Simulation summary

## AuInSb (Amm2)
GGA-PBEsol results
formation energy from the elements: -0.10 eV per atom

## Rh2CoNi2Al5 (C2/m)
GGA-PBEsol results
average volume per atom: 12.3 Å³ per atom

## Si5C (I-4m2), (100) slab, 7.1 Å film, hydrogen-capped
PBEsol+D3(BJ) results
electron affinity (EA): 3.94 eV

## chalcopyrite InLiSe2
GGA-PBE results
average volume per atom: 27.2 Å³ per atom

## CsCl-type PbLi, (110) slab, 9.9 Å film
PET-OMat-S (machine-learned potential) results
surface energy: 0.39 J/m^2

## MgZnSe2, (11-20) film, about 10 Å thick, with Te for the outermost Se
revPBE+D3(BJ) results
valence band maximum below the vacuum level: 5.65 eV

## VTiPb2O6 (P4/mmm)
GGA-PBE results
remark: doubtful: it includes the strain energy of another functional's geometry
formation energy from the elements: -2.03 eV per atom

## CdHgTe2 (P3m1), (11-20) surface, 9.2 Å film
LAK results
remark: doubtful: it includes the strain energy of another functional's geometry
surface energy: 0.18 J/m^2